Simulation summary

AcAlWO6 (P-31c); r2SCAN; minimum Al–O interatomic distance 1.91 Å; minimum W–O interatomic distance 1.92 Å; minimum Ac–O interatomic distance 2.54 Å
YCuTeS (R-3m); r2SCAN; minimum Cu–Te interatomic distance 2.62 Å; minimum Y–S interatomic distance 2.66 Å
K2NaSnF8 (P2/m); HSE06; largest absolute integrated magnetization in any F atomic sphere 0.48 Bohr magnetons
C13H4BF10NO2S (P-1); r2SCAN+rVV10; average atomic basin volume of carbon from Bader analysis 8.8 Å³; average atomic basin volume of hydrogen from Bader analysis 5.1 Å³; average atomic basin volume of boron from Bader analysis 2.5 Å³; average atomic basin volume of oxygen from Bader analysis 18.6 Å³; average atomic basin volume of nitrogen from Bader analysis 15.2 Å³; average atomic basin volume of sulfur from Bader analysis 5.6 Å³